Simulation summary

In$_2$YN$_3$ (0 1 0) [Immm], 9.6 Å thick by DFT-PBEsol => E$_{vac}$ − E$_{VBM}$ 4.11 eV
ZnCl2 [P42/nmc], sheet, 3 layers by PBE+D3(BJ) => energy of cleavage 0.20 J/m^2